Task: estimate the PET-OMat-S (machine-learned potential) result for Nb2MoAl9 (space group Fmmm).
Answer: compression modulus 130 GPa

Q: What does N12 give for MgGeN2 (space group R-3m)?
A: The electron band mass is 0.42 mₑ.